Calculated properties

[BEEF-vdW] Ca3Ta3WN8 [R-3m]: D(E) averaged from about 0.4 eV below to about 0.4 eV above E_F = 0.386 states/eV per atom
[GGA-PBEsol] La2Au4CuGa3 [P-4m2]: D(E) averaged from about 0.4 eV below to about 0.4 eV above E_F = 0.560 states/eV per atom
[HSE] Nb2Cr3Si [P6_3/mmc], Ta at the Nb position (Ta(Nb)), Ta doping level: 25%: D(E) averaged from about 0.4 eV below to about 0.4 eV above E_F = 0.308 states/eV per atom
[r2SCAN+D3(BJ)] Ti2Mo3S10 [Cm]: D(E) averaged from about 0.4 eV below to about 0.4 eV above E_F = 0.298 states/eV per atom